DFT results

We ran LDA on Rh3Co7 in #156 and found that its density of states within about 0.2 eV of the Fermi energy is 1.134 states/eV per atom, its spin polarisation in the vicinity of the Fermi level is -13.92 % and its maximum local spin moment is 1.685 Bohr magnetons.

We ran LAK on SnZn3Te4 in #123 (remark: doubtful) and found that its density of states within about 0.2 eV of the Fermi energy is 0.258 states/eV per atom.

When SnGe in I-4m2 (+2.4% biaxial strain in the (001) plane) is calculated with GGA-PBEsol, the density of states within about 0.2 eV of the Fermi energy is 0.137 states/eV per atom, the energy relative to the unstrained structure is 7.398 meV atom⁻¹ and the avg. in-plane stress (+ = tension) is 1.702 GPa.

We ran r²SCAN+rVV10 on WPCl in #187 (P = 0.5 GPa) and found that its density of states within about 0.2 eV of the Fermi energy is 0.587 states/eV per atom.

When Pb2FeCoO6 in Fm-3m (at 4 GPa) is calculated with LDA, the density of states within about 0.2 eV of the Fermi energy is 0.634 states/eV per atom, the spin polarisation in the vicinity of the Fermi level is -13.79 % and the maximum local spin moment is 2.306 Bohr magnetons.

When rocksalt zirconium(III) nitride (+3% biaxial strain in (001), no Poisson relaxation) is calculated with GGA-PBEsol, the density of states within about 0.2 eV of the Fermi energy is 0.357 states/eV per atom and the mean Fermi velocity ⟨v_F⟩ is 9.550 10⁵ m/s.

When ZrTi2N3 in #164 is calculated with LDA, the density of states within about 0.2 eV of the Fermi energy is 0.371 states/eV per atom.

We ran optB88-vdW on Ru3SiGe4 in #156 and found that its density of states within about 0.2 eV of the Fermi energy is 0.729 states/eV per atom.

We ran GGA-PBEsol on HfZr2Ti2N5 in #166 ((0001)-plane biaxial strain: -1.6%) and found that its density of states within about 0.2 eV of the Fermi energy is 0.370 states/eV per atom, its energy relative to the unstrained structure is 8.956 meV atom⁻¹ and its avg. in-plane stress (+ = tension) is -8.270 GPa.

When LaGaGe in #187 is calculated with GGA-PBE (remark: doubtful), the density of states within about 0.2 eV of the Fermi energy is 0.272 states/eV per atom.

When manganese aluminum in #221 is calculated with GGA-PBE, the density of states within about 0.2 eV of the Fermi energy is 1.000 states/eV per atom, the mean Fermi velocity ⟨v_F⟩ is 2.692 10⁵ m/s, the spin polarisation in the vicinity of the Fermi level is -83.24 % and the maximum local spin moment is 1.844 Bohr magnetons. Experimentally, MnAl (τ, P4/mmm) has an ordered moment of 1.94 μB (for Mn).

We ran LDA on Hf2CoPtSi4 in #6 (+4.5% biaxial strain in (001), no Poisson relaxation) and found that its density of states within about 0.2 eV of the Fermi energy is 0.463 states/eV per atom, its energy relative to the unstrained structure is 56.12 meV atom⁻¹ and its avg. in-plane stress (+ = tension) is 12.07 GPa.

We ran optB86b-vdW on TaNbS2Te2 in #187 and found that its density of states within about 0.2 eV of the Fermi energy is 1.097 states/eV per atom.

When AlB2-type lutetium diboride in #191 is calculated with GGA-PBE, the density of states within about 0.2 eV of the Fermi energy is 0.285 states/eV per atom and the mean Fermi velocity ⟨v_F⟩ is 6.956 10⁵ m/s.

We ran LDA on CrMoN2 in #164 (P = 8 GPa) (remark: doubtful) and found that its density of states within about 0.2 eV of the Fermi energy is 0.658 states/eV per atom and its mean Fermi velocity ⟨v_F⟩ is 4.494 10⁵ m/s.

We ran LDA on PdAgAl4 in #123 (at the lattice parameters of PdCuAl4) and found that its density of states within about 0.2 eV of the Fermi energy is 0.321 states/eV per atom.

When BaCuInH6 in #216 is calculated with revTPSS, the density of states within about 0.2 eV of the Fermi energy is 0.120 states/eV per atom.

We ran PBE+rVV10L on TiMoN2 in #194 and found that its density of states within about 0.2 eV of the Fermi energy is 0.393 states/eV per atom.

We ran AM05 on Li2CuGe in #216 (at the lattice parameters of Li2AuGe) and found that its density of states within about 0.2 eV of the Fermi energy is 0.288 states/eV per atom and its mean Fermi velocity ⟨v_F⟩ is 8.759 10⁵ m/s.

When TiMoAlC in #164 (P = 4 GPa) is calculated with GGA-PBEsol, the density of states within about 0.2 eV of the Fermi energy is 0.302 states/eV per atom.

We ran r²SCAN+rVV10 on CoNiSi2 in #31 and found that its density of states within about 0.2 eV of the Fermi energy is 0.292 states/eV per atom.

We ran TPSS on ZrMoN2 in #164 and found that its density of states within about 0.2 eV of the Fermi energy is 0.300 states/eV per atom and its mean Fermi velocity ⟨v_F⟩ is 3.602 10⁵ m/s.

When In3P2As in P-3m1 is calculated with GGA-PBEsol, the density of states within about 0.2 eV of the Fermi energy is 0.471 states/eV per atom.

We ran PBE+SOC on HfTaC2 in P4/mmm and found that its density of states within about 0.2 eV of the Fermi energy is 0.277 states/eV per atom and its mean Fermi velocity ⟨v_F⟩ is 7.685 10⁵ m/s.